Calculated properties

formula  symmetry  functional  result
Ba2GaTaO6  R-3m, no. 166  HSE06  calculated minimum direct band gap 5.33 eV; calculated SOC-corrected band gap 5.30 eV; calculated minimum direct band gap with spin-orbit coupling 5.30 eV
Co-åkermanite (Ca2CoSi2O7)  -  HSE06  calculated minimum direct band gap 4.54 eV
C11H15FN2O5  C2, no. 5  HSE06  calculated minimum direct band gap 4.34 eV; calculated SOC-corrected band gap 4.32 eV
Na3Tl3CoBr8  R-3m, no. 166  HSE06  calculated minimum direct band gap 3.16 eV; calculated SOC-corrected band gap 3.11 eV
Rb2NpCl6  Fm-3m, no. 225  HSE06  calculated minimum direct band gap 3.59 eV
cobalt(II) orthovanadate (Co3V2O8)  Cmc21, no. 36  HSE06  calculated minimum direct band gap 3.34 eV
KTl2AlF6  Fm-3m, no. 225  HSE06  calculated minimum direct band gap 5.86 eV; calculated SOC-corrected band gap 5.62 eV; calculated minimum direct band gap with spin-orbit coupling 5.62 eV
C-type GaP3O9  Cc  HSE06  calculated minimum direct band gap 7.29 eV; calculated SOC-corrected band gap 7.29 eV